compound; case; functional; remark; result
bare, unpassivated (100) TiN; "surface Ti atom (bonded to 5 N, and to S of the adsorbate; 0.1 Å below the adsorbate-free surface's top heavy atom) beside intact adsorbed MeSH, adsorbed at a surface density of 0.86 × 10¹⁴ per cm²"; r2SCAN+rVV10; -; "shortest Ti–N bond 2.07 Å; distance from Ti to its farthest bonded N neighbor 2.13 Å; interatomic distance of the Ti-S bond (substrate to adsorbate) 2.66 Å"
Si(100)-(2×1), with one H on each dimer atom; "Ti atom (in C6H18N3Ti; bonded to 3 N, and to Si of the surface) of the adsorbed product of the step Si-H* + Ti(NMe2)4 → Si-Ti(NMe2)3* + HNMe2, coverage 0.85 per nm²"; r2SCAN+rVV10; the product may have lower forms; "shortest Ti–N bond 1.87 Å; distance from Ti to its farthest bonded N neighbor 1.88 Å; interatomic distance of the Ti-Si bond (adsorbate to substrate) 2.69 Å; height above the topmost non-hydrogen atom of the adsorbate-free surface 2.8 Å"